First-principles data

Within DFT (PBE), a sheet of Sn3V2O8 (+2.4% biaxial strain in its plane) is found to have an ionisation energy of 5.7 eV.
A sheet of Ga₂SeS was studied in WC (remark: doubtful), where its ionisation energy equals 6.0 eV.
A sheet of Zr2S3Se (on the lattice of Sn2S3Se) was studied in DFT (PBEsol), where its ionisation energy equals 6.1 eV.
A sheet of BiSbSTe₂ was studied in HSE06@PBE (remark: doubtful), where its ionisation energy equals 5.2 eV.
Within rVV10, a sheet of HfZrSe4 is found to have an ionisation energy of 5.5 eV.
Within DFT (PBE), a sheet of SnO is found to have an ionisation energy of 5.4 eV.
A sheet of MnTiCl6 (-2.4% biaxial strain in its plane) was studied in DFT (PBEsol), where its ionisation energy equals 6.1 eV.
Within HSE06@PBE, a sheet of CdI₂ (in-plane ε_xx = ε_yy = -2%) is found to have an ionisation energy of 6.8 eV.
A sheet of CrAsS₄ was studied in SCAN (remark: not the ground state), where its ionisation energy equals 6.4 eV.
A sheet of VS2 was studied in DFT (r2SCAN) (remark: doubtful), where its ionisation energy equals 5.8 eV.
A sheet of ZrSe₂ was studied in DFT (LDA), where its ionisation energy equals 5.7 eV.
Within DFT (PBE), a sheet of CdMnCl₄ is found to have an ionisation energy of 6.5 eV.
Within MS2, a sheet of WSSe (in-plane ε_xx = ε_yy = +1.5%) (remark: doubtful) is found to have an ionisation energy of 5.9 eV.
Within DFT (LDA), a sheet of MoS2 is found to have an ionisation energy of 6.2 eV.
Within DFT (PBEsol), a sheet of Hf₂ZrS₆ (in-plane ε_xx = ε_yy = +2%) is found to have an ionisation energy of 6.5 eV.
Within DFT (r2SCAN), a sheet of PtSe2 (on the lattice of HfSe2) is found to have an ionisation energy of 6.0 eV.
Within DFT (PBE), a sheet of HfSn₂S₆ is found to have an ionisation energy of 6.7 eV.
Within DFT (PBEsol), a sheet of ZrS₂ is found to have an ionisation energy of 6.4 eV.
A sheet of Al₂SeS (keeping the Ga₂SeS lattice) was studied in hybrid DFT (HSE06), where its ionisation energy equals 6.5 eV.
A sheet of BiSb3Se3Te3 (+2.4% biaxial strain in its plane) was studied in DFT (PBE) (remark: doubtful), where its ionisation energy equals 5.1 eV.
A sheet of Sc₂Se₂Te was studied in rSCAN, where its ionisation energy equals 5.9 eV.
A sheet of HfSSe (in-plane ε_xx = ε_yy = +2.4%) was studied in HSE06@PBE, where its ionisation energy equals 6.5 eV.
A sheet of Fe2SbPSe6 (+6% biaxial strain in its plane) was studied in r2SCAN+rVV10 (remark: doubtful), where its ionisation energy equals 4.9 eV.
A sheet of Si₃H (in-plane ε_xx = ε_yy = -1%) was studied in DFT (r2SCAN), where its ionisation energy equals 4.7 eV.
A sheet of Sb₄SeTe₅ was studied in DFT (PBE), where its ionisation energy equals 5.0 eV.
A sheet of Pb₂Sn₂I₇Br (in-plane ε_xx = ε_yy = +2%) was studied in DFT (PBE) (remark: doubtful), where its ionisation energy equals 6.2 eV.
A sheet of Pb3GeSSe2Te was studied in HSEsol (remark: doubtful), where its ionisation energy equals 5.0 eV.
A sheet of Hf₂S₃Se was studied in DFT (PBEsol), where its ionisation energy equals 5.9 eV.
A sheet of W₂S₃Se (uniaxial strain of -0.5% in the sheet plane, transverse to the shortest primitive vector) was studied in optB88-vdW (remark: doubtful), where its ionisation energy equals 5.5 eV.
Within HSE06@PBE, a sheet of SnBiSbSe4 (remark: doubtful) is found to have an ionisation energy of 5.7 eV.
A sheet of W2MoS6 (+4.8% uniaxial strain along a shortest lattice vector, other dimensions held) was studied in HSE03, where its ionisation energy equals 6.0 eV.
A sheet of CrMoO6 (+0.5% biaxial strain in its plane) was studied in rSCAN (remark: doubtful), where its ionisation energy equals 9.1 eV.